Mg₃Y₃PtSi₂ (P31m) was studied in HSE06 hybrid DFT, where its electronic DOS in a window of about ±0.4 eV centered on the Fermi energy equals 0.255 states/eV per atom.
CaAu₅Al (I4̄m2) was studied in HSE06 hybrid DFT, where its electronic DOS in a window of about ±0.4 eV centered on the Fermi energy equals 0.252 states/eV per atom.
Within r2SCAN meta-GGA, Mo at the Hf position (Mo_Hf) in Hf₂S (P6₃/mmc) (1 in every 16 substituted) is found to have an electronic DOS in a window of about ±0.4 eV centered on the Fermi energy of 0.524 states/eV per atom.
Pt at the vanadium position (Pt_V) in A15 V₃Pd (1 in every 24 substituted) was studied in DFT-LDA, where its electronic DOS in a window of about ±0.4 eV centered on the Fermi energy equals 1.283 states/eV per atom.
Within HSE06 hybrid DFT, Ni₂B (Pnma) is found to have an electronic DOS in a window of about ±0.4 eV centered on the Fermi energy of 0.375 states/eV per atom.
Within HLE17, a neutral Pd vacancy (next to 4 La and 8 Pd) in LaPd6Bi (P4/mmm) (32-atom cell) is found to have an electronic DOS in a window of about ±0.4 eV centered on the Fermi energy of 0.492 states/eV per atom.
ordered WGe₀.₂₅Si₁.₇₅ (P4mm) was studied in r2SCAN+SOC, where its electronic DOS in a window of about ±0.4 eV centered on the Fermi energy equals 0.116 states/eV per atom.
Within DFT-LDA, a neutral Ra vacancy defect (Vac_Ra) in RaMn₂Bi₂ (I4/mmm) (25-atom host supercell) is found to have an electronic DOS in a window of about ±0.4 eV centered on the Fermi energy of 0.543 states/eV per atom, a total magnetization of the cell of 0.000 μB and a largest local magnetic moment (spin contribution) of 3.490 μB.
A neutral Zr interstitial in Zr2NiAl8 (P4/mmm) (44-atom cell) was studied in r2SCAN+rVV10, where its electronic DOS in a window of about ±0.4 eV centered on the Fermi energy equals 0.359 states/eV per atom.
Si at the Nb position (Si_Nb) (next to 5 Au and 9 Nb) in Nb₃Au₂ (I4/mmm) (6.67% Si doping) was studied in vdW-DF-cx, where its electronic DOS in a window of about ±0.4 eV centered on the Fermi energy equals 0.668 states/eV per atom.
Within N12, Pd at the Co position (Pd_Co) (next to 6 Co, 1 Mg and 7 Ti) in MgTi₃Co₄ (R3̄m) (1 in every 16 substituted) is found to have an electronic DOS in a window of about ±0.4 eV centered on the Fermi energy of 0.875 states/eV per atom, a DOS spin polarization near EF of 15.90 %, a total magnetization of the cell of 7.474 μB and a largest local magnetic moment (spin contribution) of 0.752 μB.
Ag at the Pt position (Ag_Pt) in Ru₃PtPd₂Si₃ (Pm) (1 in every 4 substituted) was studied in HSE12s, where its electronic DOS in a window of about ±0.4 eV centered on the Fermi energy equals 0.462 states/eV per atom.